{"formula": "rhombohedral AlLaO3", "case": "K_i diffusion, path: the lowest for long-range travel, charge +1", "xc": "DFT (r2SCAN)", "remark": "rough, as the host's stress is far from linear; a rival form or path lies close; it may have changed its form; not checked against measurements", "migration barrier at +1% strain under uniaxial stress along [100] in the most favourable orientation [eV]": 1.290}